[r²SCAN] Ru1 Sn1 Ta1 (#216): E_form = -0.14 eV per atom
[r2SCAN+rVV10] Cs2PdBr4 (P4/mmm): crystallographic density Dx = 4.03 g/cm3, energy relative to competing phases = 21 meV per atom, crystal binding energy relative to isolated atoms = 3.07 eV per atom
[r²SCAN] LiScF4 (I41/a): crystallographic density Dx = 3.42 g/cm3, energy relative to competing phases = -9 meV per atom, crystal binding energy relative to isolated atoms = 5.42 eV per atom
[r2SCAN+rVV10] FeVO3 (R-3): crystallographic density Dx = 5.20 g/cm3, energy relative to competing phases = -4 meV per atom, crystal binding energy relative to isolated atoms = 5.92 eV per atom, total density of states (TDOS) at EF = 0.22 per eV per atom